First-principles data

CaTiAsCl (space group Pmm2) was studied in DFT (PBEsol), where its volume equals 22.7 A^3/atom.
BaCl2 (barium chloride) (space group P-62m, No. 189) was studied in optB88-vdW (remark: doubtful: it includes the strain energy of another functional's geometry), where its structural energy difference relative to the Pnma form equals 1.99 meV per atom.
the Ni-Ag-Cu-In compound NiAgCu2In2 (space group P-6m2, No. 187) (pressurized to 4.5 GPa) was studied in rVV10, where its density of electronic states g(E) within roughly 0.2 eV on either side of the Fermi level equals 0.313 states/eV per atom.
TiSnS4 (titanium tin sulfide) (space group Imma, No. 74) (+3.6% shear deformation between [010] and [001]) was studied in AM05, where its strain energy per atom equals 2.748 meV per atom and its shear stress σs equals 1.124 GPa.
Within DFT (PBEsol), Ag3AsCa3PSb (space group P-6, No. 174) is found to have an enthalpy of formation of -0.76 eV atom⁻¹.
ordered Sn0.2Si0.1Ge0.7C (space group C2, No. 5) (+2.25% shear deformation between [100] and [001]) was studied in DFT (r2SCAN), where its calculated band gap Eg equals 1.55 eV.
Within vdW-DF-cx, t-O2Zr (-2% biaxial strain parallel to (001)) is found to have a strain energy per atom of 16.40 meV per atom and a mean in-plane stress σ∥ (positive = tensile) of -12.02 GPa.
the Fe-Co-Pd compound FeCo2Pd (space group P4/mmm, No. 123) was studied in DFT (PBE), where its density of electronic states g(E) within roughly 0.2 eV on either side of the Fermi level equals 0.874 states/eV per atom, its mean Fermi velocity ⟨vF⟩ equals 3.284 10⁵ m/s, its spin polarisation near the Fermi level equals -68.44 % and its largest single-site spin moment (m_max) equals 2.821 μ_B.
Within mBJ, AsNa6O8P (space group P23, No. 195) (pressurized to 7.5 GPa) (remark: doubtful) is found to have a hole conductivity effective mass (directional harmonic mean) of 6.668 m_e.
InGaAsSb (space group R3m) was studied in B3LYP+D3(BJ), where its calculated minimum vertical band gap equals 0.678 eV.
GeSi2N4 (space group Pm) (+1.2% biaxial strain in the (001) plane) was studied in GFN1-xTB (tight binding), where its volume equals 12.0 A^3/atom.
hexagonal Cl3CsMg (-0.75% [0001] uniaxial strain) was studied in DFT (PBE), where its hole conductivity effective mass (directional harmonic mean) equals 2.311 m_e, its strain energy per atom equals 0.339 meV per atom and its uniaxial stress (tension positive) equals -0.372 GPa.
AgPbCrF6 (silver lead chromium fluoride) (space group P-31c, No. 163) was studied in PBE+U, where its volume equals 16.5 A^3/atom.
A15 SbV3 was studied in MACE-MPA-0 (machine-learned potential), where its enthalpy of formation equals -0.16 eV atom⁻¹.
ordered AgGa0.25Al1.75 (space group R3m, No. 160) was studied in DFT (PBEsol), where its volume equals 18.3 A^3/atom.
Within rev-vdW-DF2, a 2D slab of GeSb2Se4 (remark: doubtful) is found to have a CBM depth below vacuum of 5.92 eV.